Calculated properties

gas-phase dissociative electron attachment e⁻ + TiF(NMe2) → Ti(NMe2) + F⁻ / CCSD(T)//ωB97X-D3(BJ) (remark: not checked against measurements; a ground state's spin is unsure) / thermochemical onset at 0 K: 3.33 eV
gas-phase electron-impact dissociative ionization ScH₂(NH₂) + e⁻ → H⁺ + ScH(NH₂) + 2e⁻ / ωB97M-V//ωB97X-D3(BJ) (remark: not checked against measurements) / thermochemical onset at 0 K: 16.61 eV
gas-phase dissociative electron attachment e⁻ + InCl2(StBu) → InCl2⁻ + StBu / PBE0-D3(BJ)//ωB97X-D3(BJ) (remark: not checked against measurements) / thermochemical onset at 0 K: -0.37 eV
gas-phase dissociative electron attachment e⁻ + ReO2(NMe2) → ReO2 + NMe2⁻ / PBE0-D3(BJ)//ωB97X-D3(BJ) (remark: not checked against measurements) / thermochemical onset at 0 K: 3.92 eV
the gas-phase dissociative ionization e⁻ + MoMeCl5 → MoCl5 + CH3⁺ + 2 e⁻ / PBE0-D3(BJ)//ωB97X-D3(BJ) (remark: not checked against measurements) / thermochemical onset at 0 K: 10.39 eV
dissociative electron capture by gaseous CHFClI to give CHFCl + I⁻ / r2SCAN-D4//ωB97X-D3(BJ) (remark: not checked against measurements) / thermochemical onset at 0 K: -1.07 eV
negative-ion formation pathway Pt(O₂CH) + e⁻ → O₂CH⁻ + Pt in the gas phase / CCSD(T)//ωB97X-D3(BJ) (remark: not checked against measurements; a ground state's spin is unsure) / thermochemical onset at 0 K: -0.40 eV
gas-phase dissociative ionization e⁻ + Hf(SiMe3)(OMe)3 → Hf(SiMe3)(OMe)2 + OCH3⁺ (rearranged) + 2 e⁻ / ωB97M-V//ωB97X-D3(BJ) (remark: not checked against measurements) / thermochemical onset at 0 K: 12.65 eV
gas-phase dissociative ionization e⁻ + Nb(NtBu)F → Nb(NtBu) + F⁺ + 2 e⁻ / B2GP-PLYP-D3(BJ)//ωB97X-D3(BJ) (remark: not checked against measurements) / thermochemical onset at 0 K: 23.40 eV
gas-phase dissociative ionization e⁻ + Si(vinyl)F2 → SiF2 + C2H3⁺ + 2 e⁻ / PBE0-D3(BJ)//ωB97X-D3(BJ) (remark: not checked against measurements) / thermochemical onset at 0 K: 10.93 eV
the gas-phase dissociative electron attachment e⁻ + RhCl(OH) → RhCl + OH⁻ / ωB97M-V//ωB97X-D3(BJ) (remark: not checked against measurements) / thermochemical onset at 0 K: 1.21 eV
the gas-phase dissociative electron attachment e⁻ + SeCl(SH) → Se(SH)⁻ + Cl / r2SCAN-D4//ωB97X-D3(BJ) (remark: not checked against measurements) / thermochemical onset at 0 K: 0.57 eV
dissociative electron attachment to gas-phase CF₂Cl₂ yielding CFCl₂⁻ + F / B2GP-PLYP-D3(BJ)//ωB97X-D3(BJ) (remark: not checked against measurements) / thermochemical onset at 0 K: 2.82 eV
gas-phase dissociative ionization e⁻ + Ir(Me-amd)(CO)2 → Ir(Me-amd)(CO) + CO⁺ + 2 e⁻, Me-amd: N,N'-dimethylacetamidinato / r2SCAN-D4//ωB97X-D3(BJ) (remark: not checked against measurements) / thermochemical onset at 0 K: 16.95 eV
gas-phase dissociative ionization e⁻ + HNsBu2 → NsBu2⁺ (rearranged) + H + 2 e⁻, parent molecule: di-sec-butylamine / ωB97M-V//ωB97X-D3(BJ) / thermochemical onset at 0 K: 8.41 eV
gas-phase dissociative ionization e⁻ + RuEt(CO) → Ru(CO) + C2H5⁺ + 2 e⁻ / PBE0-D3(BJ)//ωB97X-D3(BJ) (remark: not checked against measurements) / thermochemical onset at 0 K: 10.55 eV
gas-phase dissociative electron attachment e⁻ + IrMeF → IrMe + F⁻ / CCSD(T)//ωB97X-D3(BJ) (remark: not checked against measurements; a ground state's spin is unsure) / thermochemical onset at 0 K: 0.72 eV
gas-phase dissociative ionization e⁻ + SiCl2(NCMe) → SiCl2 + MeCN⁺ + 2 e⁻, NCMe: acetonitrile / B2GP-PLYP-D3(BJ)//ωB97X-D3(BJ) (remark: not checked against measurements) / thermochemical onset at 0 K: 12.52 eV
gas-phase ion-pair formation e⁻ + HfMe(NMe2)2 → Hf(NMe2)2⁺ + CH3⁻ + e⁻ / PBE0-D3(BJ)//ωB97X-D3(BJ) (remark: not checked against measurements) / thermochemical onset at 0 K: 8.74 eV
gas-phase dissociative electron attachment e⁻ + AlBr3(PMe3) → AlBr2(PMe3)⁻ + Br / ωB97M-V//ωB97X-D3(BJ) (remark: not checked against measurements) / thermochemical onset at 0 K: 2.84 eV
neutral F loss channel in DEA to gaseous GeF₄(OH₂) leaving GeF₃(OH₂)⁻ as a loosely bound complex / r2SCAN-D4//ωB97X-D3(BJ) (remark: not checked against measurements) / thermochemical onset at 0 K: 1.33 eV
the gas-phase dissociative electron attachment e⁻ + SiMe3(NMe2) → SiMe3 + NMe2⁻ / ωB97M-V//ωB97X-D3(BJ) (remark: not checked against measurements) / thermochemical onset at 0 K: 3.67 eV
gas-phase electron-impact dissociative ionization TaO₂ + e⁻ → O⁺ + TaO + 2e⁻ / r2SCAN-D4//ωB97X-D3(BJ) (remark: not checked against measurements) / thermochemical onset at 0 K: 20.80 eV
the gas-phase dissociative ionization e⁻ + GeF4(NCMe) → GeF3(NCMe)⁺ + F + 2 e⁻, NCMe: acetonitrile / r2SCAN-D4//ωB97X-D3(BJ) (remark: not checked against measurements) / thermochemical onset at 0 K: 11.97 eV
gas-phase electron-impact dissociative ionization Al(CF₃)₃ + e⁻ → CF₃⁺ + Al(CF₃)₂ + 2e⁻ / r2SCAN-D4//ωB97X-D3(BJ) (remark: not checked against measurements) / thermochemical onset at 0 K: 12.02 eV
the gas-phase dissociative ionization e⁻ + CH2I2 → CHI2 + H⁺ + 2 e⁻ / CCSD(T)//ωB97X-D3(BJ) / thermochemical onset at 0 K: 17.67 eV
ionizing collision of an electron with a free HfI molecule yielding Hf + I⁺ + 2e / CCSD(T)//ωB97X-D3(BJ) (remark: not checked against measurements; includes a large, rough spin-orbit shift; an atom's spin-orbit lowering may be too small) / thermochemical onset at 0 K: 13.71 eV
the gas-phase dissociative electron attachment e⁻ + Mo(EtCp)2H → Mo(EtCp)2⁻ + H / r2SCAN-D4//ωB97X-D3(BJ) (remark: not checked against measurements) / thermochemical onset at 0 K: 2.14 eV
gas-phase dissociative electron attachment e⁻ + MnMe(CO)3 → MnMe(CO)2⁻ + CO / ωB97M-V//ωB97X-D3(BJ) (remark: not checked against measurements; the double hybrid and the other functionals disagree; a ground state's spin is unsure; spin-contaminated) / thermochemical onset at 0 K: -0.62 eV
the gas-phase ion-pair formation e⁻ + CF2ClBr → CFClBr⁺ + F⁻ + e⁻ / ωB97M-V//ωB97X-D3(BJ) (remark: not checked against measurements) / thermochemical onset at 0 K: 9.59 eV
gas-phase dissociative electron attachment e⁻ + Si(O)MeCl → SiOCl⁻ + CH3 / r2SCAN-D4//ωB97X-D3(BJ) (remark: not checked against measurements) / thermochemical onset at 0 K: 0.46 eV
the gas-phase ion-pair formation e⁻ + MgH(tBu) → MgH⁻ + tBu⁺ + e⁻ / r2SCAN-D4//ωB97X-D3(BJ) (remark: not checked against measurements) / thermochemical onset at 0 K: 7.74 eV